With r2SCAN, we obtain for Ag5CrF8 (silver chromium fluoride) [P2_1/c, monoclinic] a ρ of 6.11 g cm⁻³, an energy relative to competing phases of 19 meV atom⁻¹ and a cohesion energy of 3.50 eV atom⁻¹.
Calculations on the fluorine interstitial in MgAs2O6 [P-31m, trigonal] with the study of a defect (r2SCAN, against HSE06's band edges) yield a defect formation energy E_f (E_F at midgap, most favorable chemical potentials) of 4.68 eV and a fluorine interstitial defect formation energy relative to the pure element, with the Fermi level at midgap of 2.08 eV.
Calculations on a NbO-type tungsten mononitride(111) slab with r2SCAN yield an E_surf of 2.76 J/m2.
With r2SCAN+rVV10, we obtain for YBi3O9 (yttrium bismuth oxide) [P-31m, trigonal] an average volume per atom of 14.7 Å³/atom.
With r2SCAN, we obtain for a neutral oxygen vacancy in Cu2Sc2O5 (copper scandium oxide) [Pna2_1, orthorhombic] a change in total cell magnetization due to one vacancy of 2 μ_B.
With r2SCAN, we obtain for the (130) surface of CsBiO2 [C2/c] an E_surf of 0.22 J/m2.
Calculations on a neutral O vacancy in CsAlGeO4 [Pna21] (O-rich) with r2SCAN yield a ΔE_f of 4.38 eV.
Calculations on KCu3Cr6O12 (potassium copper chromium oxide) [P-62m, hexagonal] with r2SCAN yield a ρ of 4.50 g cm⁻³, an energy relative to competing phases of 41 meV atom⁻¹, a cohesion energy of 5.04 eV atom⁻¹ and a N(E_F) of 0.54 per eV per atom.
With r2SCAN, we obtain for tripotassium vanadate [P6_3, hexagonal] a calculated E_g^dir of 3.74 eV.
Calculations on Al5MgLu5SiO18 [P2_1, monoclinic] with r2SCAN yield an energy relative to competing phases of 56 meV atom⁻¹ and a cohesion energy of 6.72 eV atom⁻¹.
Calculations on tungsten sulfoselenide [P-3m1, trigonal] with HSE06+D3 yield a net magnetization of 0.00 μB/atom.
With r2SCAN, we obtain for Ta3Tl2HS6 [P6_3/mcm, hexagonal] an enthalpy of formation of -1.01 eV atom⁻¹.